First-principles data

Task: estimate the HSE06 result for wurtzite-stannite Cu2ZnGeS4.
Answer: computed band gap 1.76 eV
Experimentally, Cu2ZnGeS4 (Pmn21) has a band gap of 2.25 eV (wurtz-stannite, direct).

Q: What does r2SCAN give for MgHgSe2 [I-42d]?
A: The computed band gap is 1.20 eV.

Task: estimate the r2SCAN result for Li2Y2B2TeO10 [P21/c, monoclinic].
Answer: computed band gap 4.05 eV

Task: estimate the HSE06 result for Pb2Pa2O7 [P1, triclinic].
Answer: computed band gap 3.08 eV

Q: What does HSE06 give for high-pressure orthorhombic FeP4?
A: The computed band gap is 1.85 eV.
When FeP4 (monoclinic, P21/c) is measured, the band gap is 0.32 eV (300 K, thermal gap, twice the resistivity activation energy, resistivity vs temperature).

Task: estimate the HSE06 result for Zn6GeSi2Se12 [I-42m, tetragonal].
Answer: computed band gap 2.83 eV

Task: estimate the r2SCAN result for La32Ni24Rh8H [Fmm2, orthorhombic] (ISPIN = 1).
Answer: computed band gap 0.00 eV

Q: What does HSE06 give for Sr7CaMn4Sb4O24 [I-4]?
A: The computed band gap is 2.26 eV.